EuHg₃, (0001) thin film, ~8 Å thick, outermost Eu replaced by Y; PBEsol+SOC; WF 4.19 eV
monoclinic La₂Rh₂Zn (001) [C2/c, No. 15], 7.7 Å thin film; HISS; WF 3.35 eV
orthorhombic AgAsS (001) [Pnma, No. 62], 8.9 Å thin film; LDA; WF 4.98 eV
YPd₂Au₈, (100) thin film, thickness ≈ 7 Å, indices referred to the ordered cell, Ag substituted for the outermost Au; HISS (remark: doubtful); WF 4.56 eV
D019 Co3Pt [P63/mmc], (0001) surface, 8.2 Å film; r2SCAN+rVV10; WF 5.02 eV
tetragonal TiPd₂Zn₃ (110) [P4mm, No. 99], 6.7 Å thin film; LDA; WF 4.39 eV
trigonal Au₃In₄Bi₃ (112̄0) [P3m1, No. 156], 6.7 Å thin film; HSE12; WF 4.27 eV
tetragonal SrMgAg₅ (100) [I4̄m2, No. 119], 3.6 Å thin film; HISS; WF 4.13 eV
ScFeSi, (100) film, about 10 Å thick (on the ordered crystal's own axes); r²SCAN (remark: doubtful); WF 3.93 eV
Co₂Ni, (001) thin film, thickness ≈ 10 Å, indexed as {100} in the underlying cubic cell, Ru substituted for the outermost Co; r²SCAN; WF 4.86 eV
marcasite-type NiSe₂ (001), 3.6 Å thin film; LDA; WF 4.83 eV
rhombohedral AuCuSn₂ (112̄0) [R3̄, No. 148], 7.3 Å thin film; GGA-PBEsol; WF 4.29 eV
Ta2BSe2, Te substituting for Se in a sheet, 1 in 14; TASK (remark: doubtful); WF 5.12 eV
monoclinic Sr₂AuCu (010) [P2₁/m, No. 11], 8.9 Å thin film; GGA-PBEsol; WF 2.86 eV
monoclinic Ta₂Pd₄Au₃ (100) [C2/m, No. 12], 8.4 Å thin film; LDA; WF 4.46 eV
GdMn2Si2 [I4/mmm], (100) surface, 3.9 Å film; HSE (remark: doubtful); WF 4.00 eV
Pd₂AuZn, (110) thin film, ~9 Å thick, outermost Au replaced by Mg; HSE03 (remark: doubtful); WF 4.08 eV
tetragonal Sc₂IrPt (110) [P4/mmm, No. 123], 6.8 Å thin film; HISS; WF 4.03 eV
BaAuZn2Si [I4mm], (100) surface, 4.4 Å film; TASK; WF 2.43 eV
HfNb2Si2 [P4/mbm], (100) surface, 10.2 Å film; r²SCAN; WF 4.11 eV
TaAuAg [P4/nmm], (110) surface, 8.1 Å film; HSE; WF 4.34 eV
millerite (NiS) [R3m], (11-20) surface, 9.4 Å film; GGA-PBEsol; WF 5.31 eV
tetragonal BSi₂P (110) [I4̄2d, No. 122], 8.8 Å thin film; vdW-DF3-opt2; WF 4.91 eV
trigonal NiAu₂Sb₆ (112̄0) [P3̄1m, No. 162], 13.6 Å thin film; vdW-DF2; WF 4.90 eV
MnNi3Zn2 [P-3m1], (10-10) surface, 7.0 Å film; HSE (remark: doubtful); WF 4.21 eV
tetragonal FeCo₅Ga₄ (110) [P4/mmm, No. 123], 8.0 Å thin film; GGA-PBEsol; WF 4.94 eV
trigonal YGa₃Al₂ (112̄0) [P3̄m1, No. 164], 6.8 Å thin film; GGA-PBEsol; WF 3.92 eV
hexagonal VPt₃ (0001) [P6₃/mmc, No. 194], 8.9 Å thin film; r²SCAN; WF 5.35 eV
In₆Ga₂TeSe₇, neutral In vacancy (site 3 of 6) in a sheet, 32-atom simulation cell; HSE (remark: doubtful); WF 5.77 eV
Sc₃Ru₂NiSn₃, (101̄0) thin film, thickness ≈ 13 Å, indices referred to the ordered cell, Hf substituted for the outermost Sc; HSE; WF 4.23 eV
tetragonal ThPt₂ (001) [I4/mmm, No. 139], 21.5 Å thin film; HSE; WF 3.65 eV
cubic Rb₂WBr₆ (111) [Fm3̄m, No. 225], 17.9 Å thin film; r2SCAN+SOC; WF 4.32 eV